DFT results

Compound & System & Theory & Remark & Initial-state contribution to the In 1s binding energy shift from the average over In atoms in the defect-free film [eV] & Initial-state indium 1s core-electron binding energy minus that of the same atom without the defect [eV] \\
\hline
amorphous InGaZnO4 & In atom (bonded to 5 O; to 6 O without the defect; 3.62 Å from the defect) at interstitial H (charge -1; as a hydroxyl; nearest metals Zn at 2.3 Å, In at 2.4 Å, Zn at 2.4 Å, Zn at 2.5 Å and Zn at 2.8 Å) & DFT-r2SCAN & not checked against measurements; a learned potential made the glass; it may ionize in a larger cell; metals trap two of the electrons, and in HSE06 such forms are almost never as stable as charge +1; includes a lasting rearrangement of the glass; without the cell's charged background, about 0.2 eV higher per unit of positive charge; with the core hole its sign may differ & 0.03 & -0.10 \\